Relaxed structures from a DFT study of the reaction O-Zr(NEtMe)3* → O-ZrH(NEtMe)2* + MeN=CHMe (β-hydride elimination; following O-H* + Zr(NEtMe)4 → O-Zr(NEtMe)3* + HNEtMe; the grafted Zr is bonded to one O and one OH of the surface) on α-cristobalite SiO2(101) with 4.9 single silanols per nm²

They can include metastable forms, forms that only their symmetry keeps from distorting, and reference structures, such as a clean host or a free molecule. Many lattices were held, and may come from another functional. Learned potentials proposed many of the starting structures, and made any amorphous part.

A slab (9 C, 39 H, 3 N, 64 O, 32 Si and 1 Zr atoms), relaxed in r2SCAN+rVV10 with the first 40 atoms held:
148
Lattice="12.8567 0 0 -2.0524 12.6918 0 0 0 25" pbc="T T F"
H 7.08 2.814 6
H 3.353 5.987 6
H -0.375 9.16 6
H 8.755 12.333 6
H 1.73 0.184 6.474
H 10.859 3.357 6.474
H 7.132 6.53 6.474
H 3.405 9.703 6.474
O 5.86 1.102 7.332
O 2.133 4.275 7.332
O 11.262 7.448 7.332
O 7.535 10.621 7.332
Si 6.589 2.542 7.355
Si 2.862 5.715 7.355
Si -0.866 8.888 7.355
Si 8.264 12.061 7.355
Si 2.254 0.294 7.843
O 9.266 0.518 7.774
Si 11.383 3.467 7.843
O 5.539 3.691 7.774
Si 7.656 6.64 7.843
O 1.812 6.864 7.774
Si 3.929 9.813 7.843
O 10.942 10.037 7.774
O 0 2.816 7.898
O 9.129 5.989 7.898
O 5.402 9.162 7.898
O 1.675 12.335 7.898
Si 5.232 0.017 8.345
O 2.383 1.84 8.29
Si 1.505 3.19 8.345
O 11.512 5.013 8.29
Si 10.634 6.363 8.345
O 7.785 8.186 8.29
Si 6.907 9.536 8.345
O 4.058 11.358 8.29
O 7.806 2.577 8.414
O 4.078 5.75 8.414
O 0.351 8.923 8.414
O 9.48 12.096 8.414
Si 1.644 8.061 8.846
Si 9.109 1.722 8.851
O 10.409 2.677 8.867
Si 5.377 4.893 8.855
O 6.68 5.849 8.867
O 2.953 9.013 8.869
Si 10.785 11.239 8.856
O -0.773 12.198 8.864
O 5.238 0.667 9.822
O 1.545 3.852 9.809
O 10.656 7.006 9.824
O 6.916 10.148 9.846
O 1.381 7.441 10.311
O 8.937 1.153 10.357
O 5.19 4.329 10.36
O 10.622 10.674 10.362
O 0.109 2.144 11.185
Si 0.869 3.576 11.24
O 9.188 5.351 11.235
O 1.797 11.656 11.249
Si 4.579 0.406 11.271
Si 9.996 6.759 11.27
O 5.481 8.503 11.309
Si 6.3 9.901 11.317
O 3.556 1.595 11.644
O -0.183 4.755 11.57
O 8.994 7.972 11.623
O 5.288 11.113 11.686
Si 1.911 7.623 11.825
Si 9.437 1.381 11.882
Si 5.655 4.511 11.902
Si -1.732 10.881 11.893
O 3.381 6.961 11.953
O 10.905 0.773 12.141
O 7.135 3.908 12.139
O -0.267 10.258 12.141
O 2.074 9.18 12.19
O 9.531 2.946 12.265
O 5.758 6.07 12.332
Si 4.875 7.424 12.35
O -1.624 12.449 12.276
O 5.786 0.462 12.359
Si 12.461 1.139 12.36
O 2.021 3.609 12.368
Si 8.676 4.312 12.374
O 11.159 6.748 12.393
O 7.469 9.921 12.432
Si 1.303 10.592 12.387
Si -0.389 5.862 12.736
Si 5.054 12.314 12.731
O 8.388 0.593 12.837
Si 3.321 2.734 12.786
O 4.618 3.709 12.846
O 0.895 6.846 12.824
Si 8.817 9.087 12.792
O 10.058 10.122 12.841
O -0.157 1.882 13.795
O 8.873 5 13.841
O 4.941 8.161 13.801
O 1.675 11.185 13.821
H 0.757 1.853 14.126
O -0.726 5.111 14.143
O 2.931 2.095 14.209
H -0.436 4.191 14.219
H 9.786 5.023 14.166
O 8.678 8.387 14.245
O 4.677 11.736 14.23
H 8.552 7.431 14.261
H 6.199 1.614 14.61
H 4.779 7.639 14.591
H 5.188 11.022 14.638
H 3.595 1.588 14.793
H -0.265 10.303 15.075
H 1.211 0.006 15.348
H 5.48 2.931 15.525
C 5.804 1.882 15.591
Zr 2.598 11.621 15.554
H 10.59 11.67 15.571
N 4.672 1.022 15.954
C -1.295 11.942 15.995
C -0.379 10.726 16.077
H 5.78 8.619 16.15
H 6.634 1.838 16.309
H 3.18 8.696 16.391
N 0.946 11.041 16.614
H -0.845 9.946 16.698
N 3.984 10.578 16.712
H 3.602 2.604 16.834
H -1.466 12.391 16.978
C 3.924 1.582 17.092
C 5.217 8.426 17.07
C 3.886 9.178 17.081
H 3.013 0.99 17.217
H 5.052 7.348 17.165
H 4.887 12.394 17.263
H 5.972 11.009 17.378
C 4.929 11.329 17.519
H 5.854 8.725 17.905
H 3.44 9.076 18.088
C 0.98 10.96 18.064
H 5.585 2.25 18.337
C 4.696 1.617 18.405
H 0.667 9.966 18.418
H 1.992 11.147 18.438
H 0.315 11.699 18.538
H 4.707 11.245 18.598
H 5.017 0.614 18.701
H 4.066 2.02 19.203

A slab (9 C, 39 H, 3 N, 64 O, 32 Si and 1 Zr atoms), relaxed in r2SCAN+rVV10 with the first 40 atoms held:
148
Lattice="12.8567 0 0 -2.0524 12.6918 0 0 0 25" pbc="T T F"
H 7.08 2.814 6
H 3.353 5.987 6
H -0.375 9.16 6
H 8.755 12.333 6
H 1.73 0.184 6.474
H 10.859 3.357 6.474
H 7.132 6.53 6.474
H 3.405 9.703 6.474
O 5.86 1.102 7.332
O 2.133 4.275 7.332
O 11.262 7.448 7.332
O 7.535 10.621 7.332
Si 6.589 2.542 7.355
Si 2.862 5.715 7.355
Si -0.866 8.888 7.355
Si 8.264 12.061 7.355
Si 2.254 0.294 7.843
O 9.266 0.518 7.774
Si 11.383 3.467 7.843
O 5.539 3.691 7.774
Si 7.656 6.64 7.843
O 1.812 6.864 7.774
Si 3.929 9.813 7.843
O 10.942 10.037 7.774
O 0 2.816 7.898
O 9.129 5.989 7.898
O 5.402 9.162 7.898
O 1.675 12.335 7.898
Si 5.232 0.017 8.345
O 2.383 1.84 8.29
Si 1.505 3.19 8.345
O 11.512 5.013 8.29
Si 10.634 6.363 8.345
O 7.785 8.186 8.29
Si 6.907 9.536 8.345
O 4.058 11.358 8.29
O 7.806 2.577 8.414
O 4.078 5.75 8.414
O 0.351 8.923 8.414
O 9.48 12.096 8.414
Si 1.647 8.063 8.849
Si 9.108 1.721 8.85
O 10.408 2.678 8.865
Si 5.377 4.891 8.853
O 6.679 5.848 8.866
O 2.953 9.017 8.867
Si 10.782 11.239 8.851
O -0.773 12.196 8.865
O 5.261 0.678 9.814
O 1.548 3.845 9.816
O 10.648 7.007 9.826
O 6.897 10.147 9.845
O 5.185 4.303 10.346
O 1.418 7.461 10.328
O 10.597 10.666 10.349
O 8.949 1.137 10.35
O 0.103 2.169 11.214
O 1.817 11.67 11.223
Si 4.606 0.418 11.261
Si 0.885 3.588 11.256
O 9.19 5.38 11.269
Si 10 6.783 11.285
Si 6.292 9.917 11.323
O 5.482 8.519 11.365
O 3.569 1.602 11.615
O -0.14 4.787 11.595
O 9.007 8.003 11.642
O 5.286 11.137 11.695
Si 1.946 7.658 11.844
Si 9.456 1.389 11.869
Si 5.683 4.495 11.876
Si -1.726 10.881 11.864
O 3.408 7 12.011
O 10.916 0.759 12.14
O 7.155 3.865 12.089
O -0.262 10.242 12.065
O 9.578 2.959 12.211
O 2.098 9.221 12.208
O -1.597 12.449 12.233
O 5.809 6.056 12.263
Si 1.288 10.617 12.349
O 5.797 0.481 12.36
Si 12.471 1.127 12.361
O 2.04 3.598 12.388
Si 8.683 4.298 12.368
O 11.177 6.772 12.395
Si 4.926 7.4 12.409
O 7.48 9.96 12.417
Si -0.363 5.904 12.747
Si 5.075 12.343 12.748
O 8.393 0.644 12.839
Si 3.354 2.73 12.763
O 4.645 3.706 12.837
O 0.908 6.903 12.838
Si 8.824 9.135 12.795
O 10.088 10.138 12.848
O -0.135 1.81 13.824
O 1.56 11.263 13.791
O 8.82 4.913 13.866
O 5.097 7.9 13.939
H 0.786 1.78 14.131
O 2.989 2.054 14.189
H 9.716 5.106 14.171
O -0.679 5.174 14.17
H -0.398 4.254 14.254
O 8.703 8.486 14.276
H 4.484 8.605 14.265
H 4.633 10.748 14.295
O 4.806 11.741 14.254
H 7.995 7.844 14.398
H 3.611 1.427 14.633
H 3.663 9.765 14.732
H 6.323 1.501 14.8
H 0.846 9.007 15.075
H -0.993 10.684 15.232
H 11.247 9.038 15.422
Zr 2.644 11.331 15.463
H 5.3 2.705 15.581
C 5.769 1.719 15.714
C -0.979 9.803 15.881
N 4.765 0.692 15.967
C 0.449 9.303 16.052
H 5.83 12.202 16.41
H 6.502 1.814 16.526
H 3.311 2.014 16.728
H 0.462 8.391 16.671
N 1.35 10.297 16.65
H -1.429 10.076 16.84
C 3.83 1.091 17.03
H 3.049 0.323 17.11
N 4.399 10.849 17.063
H 3.667 8.995 17.229
C 5.434 11.829 17.358
C 4.471 9.666 17.536
H 6.465 8.977 17.854
H 4.981 12.678 17.876
H 6.253 11.431 17.958
C 1.195 10.411 18.083
C 4.46 1.312 18.402
H 5.186 2.129 18.385
C 5.535 9.105 18.419
H 0.19 10.754 18.37
H 1.911 11.127 18.497
H 1.364 9.443 18.585
H 4.97 0.412 18.758
H 5.235 8.128 18.794
H 3.689 1.571 19.133
H 5.756 9.759 19.265

A slab (9 C, 39 H, 3 N, 64 O, 32 Si and 1 Zr atoms), relaxed in r2SCAN+rVV10 with the first 40 atoms held:
148
Lattice="12.8567 0 0 -2.0524 12.6918 0 0 0 25" pbc="T T F"
H 7.08 2.814 6
H 3.353 5.987 6
H -0.375 9.16 6
H 8.755 12.333 6
H 1.73 0.184 6.474
H 10.859 3.357 6.474
H 7.132 6.53 6.474
H 3.405 9.703 6.474
O 5.86 1.102 7.332
O 2.133 4.275 7.332
O 11.262 7.448 7.332
O 7.535 10.621 7.332
Si 6.589 2.542 7.355
Si 2.862 5.715 7.355
Si -0.866 8.888 7.355
Si 8.264 12.061 7.355
Si 2.254 0.295 7.843
O 9.267 0.518 7.774
Si 11.383 3.467 7.843
O 5.539 3.691 7.774
Si 7.656 6.64 7.843
O 1.812 6.864 7.774
Si 3.929 9.813 7.843
O 10.941 10.037 7.774
O 0 2.816 7.898
O 9.129 5.989 7.898
O 5.402 9.162 7.898
O 1.675 12.335 7.898
Si 5.232 0.017 8.345
O 2.383 1.84 8.29
Si 1.505 3.19 8.345
O 11.512 5.013 8.29
Si 10.634 6.363 8.345
O 7.785 8.186 8.29
Si 6.907 9.536 8.345
O 4.058 11.358 8.29
O 7.806 2.577 8.414
O 4.078 5.75 8.414
O 0.351 8.923 8.414
O 9.481 12.096 8.414
Si 9.108 1.721 8.851
O 10.408 2.677 8.866
Si 5.379 4.892 8.851
O 6.681 5.85 8.865
Si 1.651 8.063 8.852
O 2.953 9.021 8.865
Si 10.781 11.238 8.854
O -0.775 12.195 8.865
O 5.219 0.682 9.815
O 1.528 3.825 9.826
O 10.659 7.004 9.824
O 6.91 10.182 9.827
O 5.198 4.313 10.348
O 1.466 7.451 10.336
O 10.58 10.664 10.35
O 8.932 1.145 10.354
O 0.078 2.157 11.247
O 9.193 5.335 11.226
O 5.455 8.517 11.238
O 1.712 11.711 11.216
Si 4.538 0.44 11.258
Si 0.859 3.58 11.269
Si 9.98 6.752 11.259
Si 6.25 9.926 11.272
O 3.549 1.652 11.644
O -0.17 4.788 11.588
O 8.954 7.954 11.589
O 5.23 11.122 11.651
Si 9.41 1.364 11.887
Si 5.664 4.536 11.883
Si 1.93 7.693 11.87
Si 11.075 10.854 11.883
O 7.133 3.917 12.15
O -0.315 10.232 12.106
O 10.875 0.752 12.161
O 5.796 6.105 12.243
O 3.4 7.08 12.151
O 2.057 9.264 12.188
O 5.744 0.462 12.346
O 9.515 2.928 12.269
O -1.67 12.418 12.277
Si 12.43 1.117 12.391
O 1.999 3.612 12.411
Si 8.679 4.305 12.375
O 11.133 6.769 12.395
Si 4.945 7.47 12.375
O 7.417 9.945 12.394
Si 1.233 10.649 12.363
Si -0.392 5.911 12.736
Si 8.738 9.076 12.739
Si 5.004 12.307 12.722
O 8.344 0.58 12.826
Si 3.333 2.774 12.811
O 4.607 3.781 12.837
O 0.871 6.918 12.823
O 10.012 10.065 12.822
O 8.914 5 13.834
O 5.184 8.146 13.842
O 1.545 11.288 13.787
O -0.189 1.799 13.854
H 0.722 1.777 14.187
H 6.103 1.839 14.207
O 3.027 2.13 14.249
H 9.825 4.965 14.161
O -0.733 5.187 14.158
H 6.102 8.135 14.15
O 8.387 8.351 14.158
O 4.625 11.694 14.204
H -0.345 4.317 14.311
H 8.741 7.463 14.296
H 4.998 10.847 14.48
H 2.635 8.689 14.781
H 3.746 1.764 14.885
H 1.781 0.008 15.106
H -1.072 10.334 15.08
C 6.064 1.938 15.292
H 10.452 11.487 15.256
H 5.924 3.008 15.501
Zr 2.44 11.78 15.517
H 7.043 1.645 15.699
C -1.516 11.079 15.747
C 2.342 8.507 15.819
N 4.969 1.147 15.856
H 2.208 7.429 15.937
H 1.374 8.988 16
C -0.513 12.187 16.045
H 4.359 8.522 16.572
N 3.572 10.469 16.621
N 0.733 11.719 16.644
H 1.073 0.252 16.701
H 11.011 10.571 16.657
H 3.933 3.493 16.844
C 3.403 9.036 16.768
H 2.717 2.237 17.103
H 5.618 10.552 17.185
C 4.749 1.527 17.267
H 4.746 12.09 17.282
C 3.69 2.607 17.437
C 4.645 11.007 17.433
H 5.705 1.864 17.697
H 3.132 8.795 17.811
H 4.448 0.649 17.854
C 0.575 11.256 18.005
H -0.109 10.398 18.087
H 1.541 10.943 18.411
H 3.603 2.909 18.485
H 4.474 10.839 18.509
H 0.174 12.053 18.655

A slab (6 C, 32 H, 2 N, 64 O, 32 Si and 1 Zr atoms), relaxed in r2SCAN+rVV10 with the first 40 atoms held:
137
Lattice="12.8567 0 0 -2.0524 12.6918 0 0 0 25" pbc="T T F"
H 7.08 2.814 6
H 3.353 5.987 6
H -0.375 9.16 6
H 8.755 12.333 6
H 1.73 0.184 6.474
H 10.859 3.357 6.474
H 7.132 6.53 6.474
H 3.405 9.703 6.474
O 5.86 1.102 7.332
O 2.133 4.275 7.332
O 11.262 7.448 7.332
O 7.535 10.621 7.332
Si 6.589 2.542 7.355
Si 2.862 5.715 7.355
Si -0.866 8.888 7.355
Si 8.264 12.061 7.355
Si 2.254 0.295 7.843
O 9.267 0.518 7.774
Si 11.383 3.467 7.843
O 5.539 3.691 7.774
Si 7.656 6.64 7.843
O 1.812 6.864 7.774
Si 3.929 9.813 7.843
O 10.941 10.037 7.774
O 0 2.816 7.898
O 9.129 5.989 7.898
O 5.402 9.162 7.898
O 1.675 12.335 7.898
Si 5.232 0.017 8.345
O 2.383 1.84 8.29
Si 1.505 3.19 8.345
O 11.512 5.013 8.29
Si 10.634 6.363 8.345
O 7.785 8.186 8.29
Si 6.907 9.536 8.345
O 4.058 11.358 8.29
O 7.806 2.577 8.414
O 4.078 5.75 8.414
O 0.351 8.923 8.414
O 9.481 12.096 8.414
Si 5.38 4.893 8.85
Si 9.107 1.72 8.854
O 10.409 2.676 8.866
O 6.681 5.851 8.864
Si 1.651 8.062 8.851
O 2.952 9.022 8.866
Si 10.779 11.238 8.853
O -0.774 12.192 8.866
O 5.222 0.664 9.824
O 1.528 3.823 9.829
O 10.664 7.015 9.819
O 6.915 10.189 9.823
O 5.202 4.317 10.347
O 1.468 7.443 10.332
O 10.561 10.664 10.347
O 8.93 1.151 10.36
O 9.213 5.337 11.215
O 5.441 8.543 11.229
Si 4.55 0.447 11.275
O 0.09 2.153 11.257
Si 0.863 3.579 11.274
Si 9.989 6.76 11.254
Si 6.249 9.945 11.267
O 1.71 11.726 11.27
O 3.566 1.673 11.636
O -0.168 4.784 11.597
O 8.957 7.957 11.586
O 5.241 11.155 11.635
Si 9.412 1.37 11.893
Si 5.683 4.555 11.876
Si 1.937 7.686 11.863
Si 11.063 10.846 11.878
O 7.15 3.936 12.137
O 3.409 7.079 12.145
O -0.328 10.21 12.071
O 10.877 0.751 12.156
O 5.815 6.128 12.223
O 2.059 9.259 12.173
O 9.527 2.934 12.272
O -1.667 12.408 12.275
O 5.748 0.483 12.37
Si 12.432 1.108 12.393
O 2.008 3.619 12.415
Si 8.696 4.315 12.37
O 11.144 6.781 12.387
Si 4.952 7.484 12.364
O 7.413 9.948 12.391
Si 1.211 10.626 12.366
Si -0.389 5.916 12.737
Si 8.732 9.075 12.738
Si 5.008 12.322 12.729
O 8.35 0.592 12.841
Si 3.357 2.801 12.794
O 4.623 3.808 12.834
O 0.882 6.914 12.822
O 10.007 10.064 12.83
O 8.931 5.025 13.821
O 5.191 8.161 13.831
O 1.465 11.202 13.83
O -0.194 1.781 13.861
H 6.108 8.136 14.145
H 0.713 1.756 14.2
O 3.055 2.157 14.243
H 9.838 4.98 14.158
O -0.739 5.207 14.163
O 8.376 8.342 14.151
O 4.635 11.644 14.187
H -0.335 4.349 14.34
H 8.719 7.448 14.28
H 5 10.773 14.393
H 3.788 1.716 14.75
H 2.651 8.481 14.843
H -1.046 10.532 15.161
H 1.947 0.155 15.285
H 10.555 11.76 15.399
H 4.866 0.872 15.482
Zr 2.451 11.67 15.494
C 2.418 8.317 15.899
C -1.439 11.273 15.864
H 2.341 7.239 16.057
H 1.439 8.761 16.113
C -0.366 12.302 16.202
H 4.465 8.449 16.561
N 3.579 10.354 16.553
C 3.496 8.929 16.777
H 11.061 10.747 16.753
N 0.859 11.723 16.753
H 1.287 0.363 16.9
H 5.606 10.743 17.077
H 4.532 12.143 17.115
C 4.578 11.057 17.323
H 3.279 8.727 17.84
H -0.031 10.37 18.128
C 0.693 11.196 18.091
H 4.437 10.934 18.407
H 1.647 10.816 18.464
H 0.338 11.973 18.785

A slab (6 C, 32 H, 2 N, 64 O, 32 Si and 1 Zr atoms), relaxed in r2SCAN+rVV10 with the first 40 atoms held:
137
Lattice="12.8567 0 0 -2.0524 12.6918 0 0 0 25" pbc="T T F"
H 7.08 2.814 6
H 3.353 5.987 6
H -0.375 9.16 6
H 8.755 12.333 6
H 1.73 0.184 6.474
H 10.859 3.357 6.474
H 7.132 6.53 6.474
H 3.405 9.703 6.474
O 5.86 1.102 7.332
O 2.133 4.275 7.332
O 11.262 7.448 7.332
O 7.535 10.621 7.332
Si 6.589 2.542 7.355
Si 2.862 5.715 7.355
Si -0.866 8.888 7.355
Si 8.264 12.061 7.355
Si 2.254 0.295 7.843
O 9.267 0.518 7.774
Si 11.383 3.467 7.843
O 5.539 3.691 7.774
Si 7.656 6.64 7.843
O 1.812 6.864 7.774
Si 3.929 9.813 7.843
O 10.941 10.037 7.774
O 0 2.816 7.898
O 9.129 5.989 7.898
O 5.402 9.162 7.898
O 1.675 12.335 7.898
Si 5.232 0.017 8.345
O 2.383 1.84 8.29
Si 1.505 3.19 8.345
O 11.512 5.013 8.29
Si 10.634 6.363 8.345
O 7.785 8.186 8.29
Si 6.907 9.536 8.345
O 4.058 11.358 8.29
O 7.806 2.577 8.414
O 4.078 5.75 8.414
O 0.351 8.923 8.414
O 9.481 12.096 8.414
Si 9.107 1.72 8.854
O 10.409 2.676 8.866
Si 5.38 4.893 8.85
O 6.681 5.851 8.864
Si 1.651 8.063 8.851
O 2.952 9.022 8.865
Si 10.779 11.237 8.853
O -0.774 12.192 8.866
O 5.225 0.664 9.824
O 1.529 3.825 9.828
O 10.665 7.014 9.819
O 6.915 10.189 9.823
O 5.201 4.317 10.348
O 1.469 7.444 10.332
O 10.557 10.663 10.346
O 8.931 1.152 10.36
O 9.21 5.34 11.215
O 5.445 8.542 11.232
Si 4.553 0.446 11.275
O 0.091 2.152 11.251
Si 0.863 3.578 11.272
Si 9.989 6.76 11.255
Si 6.251 9.945 11.268
O 1.714 11.724 11.271
O 3.567 1.672 11.63
O -0.168 4.782 11.597
O 8.961 7.961 11.586
O 5.243 11.155 11.638
Si 9.414 1.371 11.894
Si 5.681 4.553 11.877
Si 1.937 7.686 11.863
Si 11.064 10.846 11.876
O 7.149 3.935 12.137
O 3.41 7.08 12.144
O -0.327 10.209 12.061
O 10.878 0.754 12.158
O 5.813 6.126 12.225
O 2.059 9.259 12.177
O 9.527 2.936 12.271
O -1.666 12.409 12.271
O 5.749 0.482 12.371
Si 12.435 1.109 12.39
O 2.007 3.617 12.414
Si 8.695 4.316 12.369
O 11.144 6.778 12.388
Si 4.953 7.483 12.365
O 7.418 9.95 12.39
Si 1.209 10.625 12.366
Si -0.388 5.914 12.737
Si 8.736 9.077 12.739
Si 5.01 12.322 12.73
O 8.351 0.593 12.843
Si 3.356 2.796 12.791
O 4.622 3.804 12.835
O 0.883 6.912 12.821
O 10.012 10.066 12.835
O 8.929 5.026 13.821
O 5.191 8.16 13.833
O 1.455 11.202 13.832
O -0.183 1.785 13.855
H 6.108 8.135 14.146
H 0.726 1.763 14.19
O 3.052 2.143 14.236
H 9.836 4.98 14.158
O -0.736 5.205 14.164
O 8.377 8.342 14.15
O 4.635 11.643 14.188
H -0.333 4.346 14.339
H 8.719 7.447 14.278
H 5.001 10.772 14.393
H 3.789 1.7 14.737
H 2.63 8.489 14.817
H -0.231 12.614 15.228
H 4.886 0.872 15.449
Zr 2.455 11.674 15.485
C 2.385 8.326 15.871
H 2.288 7.249 16.026
H 1.411 8.784 16.078
C -0.338 12.417 16.303
H -1.166 11.694 16.399
H 4.428 8.426 16.547
N 3.569 10.343 16.545
H 0.417 1.429 16.602
C 3.465 8.918 16.759
N 0.893 11.794 16.782
H 2.137 1.765 16.895
C 1.345 1.022 17.016
H 5.594 10.697 17.099
H 4.543 12.114 17.129
C 4.569 11.027 17.331
H 3.239 8.712 17.82
H 1.182 0.862 18.084
C 0.773 11.27 18.127
H -0.107 10.613 18.216
H 1.661 10.688 18.382
H 4.411 10.9 18.413
H 0.666 12.063 18.88

A slab (6 C, 32 H, 2 N, 64 O, 32 Si and 1 Zr atoms), relaxed in r2SCAN+rVV10 with the first 40 atoms held:
137
Lattice="12.8567 0 0 -2.0524 12.6918 0 0 0 25" pbc="T T F"
H 7.08 2.814 6
H 3.353 5.987 6
H -0.375 9.16 6
H 8.755 12.333 6
H 1.73 0.184 6.474
H 10.859 3.357 6.474
H 7.132 6.53 6.474
H 3.405 9.703 6.474
O 5.86 1.102 7.332
O 2.133 4.275 7.332
O 11.262 7.448 7.332
O 7.535 10.621 7.332
Si 6.589 2.542 7.355
Si 2.862 5.715 7.355
Si -0.866 8.888 7.355
Si 8.264 12.061 7.355
Si 2.254 0.295 7.843
O 9.267 0.518 7.774
Si 11.383 3.467 7.843
O 5.539 3.691 7.774
Si 7.656 6.64 7.843
O 1.812 6.864 7.774
Si 3.929 9.813 7.843
O 10.941 10.037 7.774
O 0 2.816 7.898
O 9.129 5.989 7.898
O 5.402 9.162 7.898
O 1.675 12.335 7.898
Si 5.232 0.017 8.345
O 2.383 1.84 8.29
Si 1.505 3.19 8.345
O 11.512 5.013 8.29
Si 10.634 6.363 8.345
O 7.785 8.186 8.29
Si 6.907 9.536 8.345
O 4.058 11.358 8.29
O 7.806 2.577 8.414
O 4.078 5.75 8.414
O 0.351 8.923 8.414
O 9.481 12.096 8.414
Si 5.38 4.894 8.849
Si 9.105 1.719 8.855
O 10.409 2.674 8.866
O 6.682 5.851 8.864
Si 1.651 8.063 8.852
O 2.952 9.022 8.865
Si 10.778 11.238 8.854
O -0.774 12.191 8.866
O 5.227 0.663 9.825
O 1.531 3.811 9.835
O 10.666 7.009 9.821
O 6.926 10.197 9.817
O 5.202 4.326 10.348
O 1.473 7.448 10.336
O 10.553 10.67 10.349
O 8.912 1.15 10.36
O 9.239 5.312 11.22
O 5.461 8.52 11.191
O 1.708 11.713 11.248
Si 4.552 0.433 11.272
O 0.086 2.137 11.259
Si 0.868 3.559 11.281
Si 10.002 6.742 11.26
Si 6.257 9.929 11.255
O 3.574 1.66 11.641
O -0.158 4.768 11.605
O 8.961 7.93 11.598
O 5.234 11.123 11.628
Si 9.395 1.346 11.896
Si 5.686 4.557 11.877
Si 1.945 7.686 11.868
Si 11.057 10.84 11.88
O 10.863 0.725 12.133
O 7.153 3.935 12.129
O 3.422 7.091 12.146
O -0.333 10.203 12.057
O 5.821 6.126 12.241
O 2.056 9.258 12.191
O 9.514 2.906 12.294
O -1.677 12.399 12.297
O 5.744 0.446 12.374
Si 12.412 1.096 12.391
O 2.007 3.588 12.427
Si 8.701 4.299 12.374
O 11.161 6.772 12.388
Si 4.968 7.491 12.351
O 7.42 9.932 12.38
Si 1.203 10.624 12.354
Si -0.375 5.903 12.742
Si 8.734 9.058 12.739
Si 5.001 12.279 12.732
O 8.34 0.554 12.843
Si 3.369 2.787 12.8
O 4.625 3.808 12.828
O 0.898 6.9 12.824
O 10.009 10.047 12.832
O 8.929 5.016 13.823
O 5.226 8.217 13.793
O 1.44 11.23 13.811
O -0.249 1.783 13.858
H 6.142 8.178 14.11
H 0.634 1.717 14.247
H 9.834 4.969 14.168
O -0.725 5.195 14.169
O 8.369 8.334 14.155
O 4.629 11.559 14.175
O 3.108 2.144 14.256
H -0.339 4.327 14.334
H 8.701 7.437 14.286
H 4.905 10.634 14.276
H 3.877 1.748 14.746
H 1.79 0.133 15.056
H 2.786 7.977 15.054
H -1.042 10.494 15.322
H 5.047 0.914 15.351
Zr 2.445 11.758 15.44
H 10.472 11.632 15.515
C -1.446 11.286 15.959
C 2.898 7.844 16.133
C -0.449 12.436 16.063
H 3.921 7.514 16.322
H 5.322 9.386 16.448
H 2.222 7.046 16.453
N 3.392 10.286 16.498
H 1.168 0.574 16.645
N 0.835 12.053 16.647
H 1.518 9.397 16.674
H 5.299 11.131 16.75
C 2.568 9.138 16.869
C 4.766 10.195 16.946
H -1.679 10.857 16.937
H 2.644 8.976 17.958
H 4.82 10.006 18.029
C 0.774 11.862 18.084
H 0.069 11.069 18.371
H 1.759 11.585 18.469
H 2.511 0.093 18.592
